Q: What does HSE06 give for neutral interstitial Cd (Cd<sub>i</sub>) in CdPb<sub>2</sub>Se<sub>3</sub> in P-3m1, trigonal (cell size N<sub>atoms</sub> = 24)?
A: The calculated largest eigenvalue gap in the neighborhood of the Fermi level is 0.345 eV and the calculated HOMO-LUMO energy gap ΔE<sub>HL</sub> is 0.345 eV.

Task: estimate the PBEsol result for a (010) slab of AgCa<sub>6</sub>Pt<sub>5</sub> (approx. thickness: 7 Å, orientation: {110} (parent cubic basis), substitution: Sr for outermost Ca).
Answer: mean NN distance 2.930 Å, thickness excluding van der Waals radii 5.472 Å and distance from a substituted site to the nearest host atom in the film 3.012 Å

Q: What does PBEsol+DMFT give for AlNTi<sub>2</sub> MAX phase?
A: The largest paramagnetic-state d-shell local moment at long times is 0.064 Bohr magnetons, the max. instantaneous d moment is 1.554 Bohr magnetons and the mass enhancement m*/m is 1.166.

Q: What does rMS-RPBEl give for P substituting for Si in Zr2TaSiC4 in P3m1 (1 in 4)?
A: The electronic DOS in a window of about ±0.4 eV centered on the Fermi energy is 0.346 states/eV per atom.

Task: estimate the r2SCAN result for TaPd2Cu in I4/mmm.
Answer: mean atomic volume 15 Å³/atom

Task: estimate the LDA result for a neutral Ga-on-Sb antisite in Ga3AlP2Sb2 in C2 (32-atom cell).
Answer: largest local magnetic moment (spin contribution) 0.001 Bohr magnetons

Q: What does r2SCAN+rVV10 give for a neutral Mg antisite on the Cr site (Mg<sub>Cr</sub>) in Cr<sub>2</sub>MgTe<sub>4</sub> in Fd-3m, cubic (28 atoms per supercell, pure elements as reference) (remark: doubtful: it includes the strain energy of another functional's geometry)?
A: The formation energy E<sub>f</sub> is -0.3 eV.

Q: What does LDA give for the (010) surface plane of CoFeSi in Pnma, orthorhombic (thickness t = 3.7 Å)?
A: The electron work function is 4.9 eV.

Q: What does SCAN+rVV10 give for SnO (tin monoxide) in Pmn2<sub>1</sub>, orthorhombic?
A: The calculated bandgap is 1.6 eV.
Measurements on SnO (P4/nmm) find a band gap of 0.7 eV (indirect, approximate).

Q: What does HSE06 give for the (110) surface plane of Cl<sub>2</sub>HgO<sub>2</sub>Pb<sub>2</sub> in C2/m, monoclinic (thickness t = 11.0 Å)?
A: The IP is 6.8 eV.

Task: estimate the PBEsol result for the (100) surface plane of Ge<sub>2</sub>LaNiRu in I-4m2, tetragonal (thickness t = 10.2 Å).
Answer: electron work function 3.7 eV

Q: What does r2SCAN give for At<sub>3</sub>CsK<sub>2</sub> in P-3m1, trigonal?
A: The enthalpy of formation is -1.8 eV atom⁻¹.